Calculated properties

| Compound | Case | Method | Remark | Final-state Bader charge of Ti, including the core-hole charge [e] |
|---|---|---|---|---|
| bare anatase TiO2(101) | surface Ti atom (bonded to 5 O, and to N of the adsorbate; 0.6 Å below the adsorbate-free surface's top heavy atom) beside intact adsorbed SiMe3(NMe2), coverage 0.86 per nm² | r2SCAN on r2SCAN+rVV10 geometries | less sure, as electrons probably drifted into a level that the hole pulls down | 2.07 |